compound; symmetry; system; method; remark; result
Hf8Ti2FeSb5; I422, #97; -; r²SCAN; -; "elastic shear modulus 65 GPa; modulus of elasticity in tension 167 GPa"
La5Ni2Cu5; Cmcm; -; r²SCAN; the magnetic order is undecided; "maximum atomic magnetic moment μ_max 0.12 μB; saturation magnetization 0.02 T; absolute DOS spin polarization at E_F 4 %"
(01-18) In2Ti5N3 surface; R-3m, #166; -; GGA-PBEsol; -; workfunction 3.48 eV
Y4AlSe2; R-3m, #166; -; r²SCAN; -; "elastic shear modulus 30 GPa; modulus of elasticity in tension 79 GPa"
(001) Cr3Ni12Zn surface; P4/mmm, #123; -; GGA-PBEsol; -; specific surface energy 2.26 J m-2
Sr3Tl2Sn; Cmmm; -; r²SCAN; -; computed energy gap 0.00 eV
(151) Ce3Ni2Sn7 surface; Cmmm, #65; -; RPBE; -; "RPBE-calculated hydrogen adsorption energy ΔE_H* 0.01 eV; *CO adsorption energy ΔE from RPBE -1.15 eV; RPBE ΔΔE_ads (H − CO) 1.16 eV"
(311) ScNi4Au surface; F-43m, #216; -; r²SCAN; -; specific surface energy 2.03 J m-2
Cu6Mn9O20; Cm, #8; -; r2SCAN+U; -; computed energy gap 0.05 eV
Ag3Cd2In3Se8; P-4, #81; -; r2SCAN+rVV10; -; total magnetic moment per atom 0.00 μB per atom
(11-1) Ni5B2 surface; C2/c, #15; spin-unpolarized; GGA-PBEsol; -; specific surface energy 2.60 J m-2
YTa2N4; Cmcm, #63; compare: mixture; RPBE; -; "V_RPBE 12.01 Å³ per atom; formation energy computed using the RPBE functional -1.146 eV/atom"